DFT-LDA run on GaRuSc in Cmcm, orthorhombic finished: theoretical E_gap = 0.00 eV